Compound  Space group  Case  Theory  Remark  Formation energy [eV per atom]
tantalum gallium carbide Ta₄Ga₂C  Pbam, orthorhombic  -  MACE-MPA-0 (machine-learned potential)  -  -0.35
Sn3P4  R-3m  -  r2SCAN  -  0.04
Ga₃Al₂PAs₄  Cm, monoclinic  -  PET-MAD-S 1.6 (machine-learned potential)  -  -0.53
Rh3Cu3Ni2  Amm2  -  LDA  doubtful: it includes the strain energy of another functional's geometry  0.15
titanium vanadium oxide TiVO₄  Pmc2₁, orthorhombic  -  r2SCAN  -  -2.92
silver gold germanide AgAu₅Ge₂  Amm2, orthorhombic  -  r2SCAN-L  doubtful: it includes the strain energy of another functional's geometry  0.15
LaAgSeTe  P2₁/c, monoclinic  -  LDA  doubtful: it includes the strain energy of another functional's geometry  -1.20
TaBSe  R3̄m, rhombohedral  -  rVV10  -  -0.71
intermetallic NbRhAl₂  P4/mmm, tetragonal  -  r2SCAN  -  -0.77
AlPSiS  P3m1, trigonal  atomically thin sheet, thickness 1 layer  rVV10  -  -0.53
Mg₆Si₃Ge  Amm2, orthorhombic  -  PET-OMAD-S (machine-learned potential)  -  -0.09
InGa₄P₃NSb  Cm, monoclinic  -  PBEsol  -  -0.22
Sc₆As₂PSb₂Bi  C2/m, monoclinic  -  r2SCAN  -  -1.31
Sc₅SbSe₅  C2/m, monoclinic  -  r2SCAN+SOC  doubtful: it includes the strain energy of another functional's geometry  -1.78
Mn₄Ir₂Rh₄Pt₂Al₃Ga  Fmm2, orthorhombic  -  PBEsol  -  -0.57
Ca₃Ag₂AuPSb₂  Amm2, orthorhombic  -  LDA  doubtful: it includes the strain energy of another functional's geometry  -0.74